DFT results

formula  space group  case  theory  remark  result
hexagonal lanthanum(III) oxide  -  Ni_La, net spin moment: 1 μB for charge -2, 0 μB for charge -3  DD-r2SCAN  it has rearranged away from the named sites; a lower electronic state was found; such values missed their lab check  vertical optical ionization energy, electron to the conduction band, initial charge state -3 2.08 eV
cubic yttrium(III) oxide  Ia-3, #206  Bi_Y, Y site in a shell of 6 O, mean radius 2.28 Å, charge states -2 and -3 with net moments of 0 μB and 1 μB respectively, the -3 state being metastable  HISS  one charge is never the lowest (negative U); such values missed their lab check  vertical optical ionization energy, electron to the conduction band, initial charge state -3 1.68 eV
AlN (aluminium nitride)  -  P_Al, N↑ − N↓ equivalent to 1 μB at q = +1 and 0 μB at q = 0, higher-lying local minimum at q = 0  DFT (r2SCAN)  one charge is never the lowest (negative U); such energies were too low in their lab check  vertical optical ionization energy, electron to the conduction band, initial charge state 0 3.93 eV; vertical emission energy for radiative hole capture at charge state 0 0.97 eV